Calculated properties

| crystal | system | functional | remark | result |
|---|---|---|---|---|
| Si(100)-(2×1) with one NH₂ and one H coadsorbed on each dimer in a non-alternating arrangement along the row | F atom (bonded to Cl; accepting an H bond from N; one of 3 alike) of intact adsorbed ClF3, θ = 0.85 nm⁻² | r2SCAN on r2SCAN+rVV10 geometries | at best metastable, as a reacted form is lower | ground-state partial charge on F from Bader analysis -0.54 e; full span of initial-state F 1s XPS shifts within the set of like atoms (highest − lowest) 0.30 eV |
| β-Si₃N₄(0001) with 6.0 × 10¹⁴ NH₂/cm² and 6.0 × 10¹⁴ NH/cm² | etch step (*N)2(*NH)Si(OH) + HCl(g) → (*N)2SiCl(OH)···*NH2 (HCl adding across the Si-N back bond (to *NH)), A_cell = 1.50 nm² | r2SCAN+rVV10 | not checked against measurements; a proton is already shared or passed in the adsorbed state | energy change on adsorption of the intact reactant (negative if bound) -1.02 eV |
| gallium zinc oxide (amorphous, 2 Ga per 1 Zn) | O atom (bonded to 2 Ga and 1 Zn; 3.75 Å from the defect) at an O vacancy holding one H (charge +1; as H on metal; the missing O was bonded to 3 Ga; nearest metals Ga at 1.6 Å, Ga at 2.7 Å, Ga at 3.2 Å, Ga at 3.4 Å and Zn at 3.4 Å) | r²SCAN | such values missed their lab check; a learned potential made the glass | ¹⁷O C_Q 5.14 MHz; electric-field-gradient (EFG) asymmetry η 0.33 |
| amorphous InGaZnO4 with 6.9 OH per nm² | band of the Ga-O stretch of OH bonded to Ga (the lower in wavenumber of 2 such; one mode per cell) at the reacting site before the step O-H* + O-ZnEt* → (O)2Zn* + C2H6 (earlier: ZnEt2 binds at O-H and loses Et as C2H6), 1.2 nm² cell | r2SCAN+rVV10 | one small patch, and a learned potential made the glass | ⟨d⟩ of the stretching bonds 1.824 Å; longitudinal interatomic force constant (Cartesian IFC) of the bond 16.6 eV/Å² |